Computed values

formula; symmetry; system; functional; remark; result
ordered Ta0.25Nb0.75Ru(010); Cmmm; film 12.0 angstroms in thickness; RPBE; doubtful: it includes the strain energy of another functional's geometry; surface energy 2.81 J/m2
TiGe2; -; (010)-cut slab, ca. 11 Å thick; DFT-PBEsol; -; work function 4.62 eV
GdLaO3; P3m1; (11-20) surface, 5.7 Å film; DFT-PBEsol; -; surface energy 1.23 J/m2
Cd3ZnS4; P3m1; Sb substituting for Zn, under -2.4% of biaxial strain in the (0001) plane (on the ordered crystal's own axes), 1 in 4; DFT (LDA); doubtful; "net spin moment of the cell 0.221 μB; largest spin moment on one atom 0.060 μB"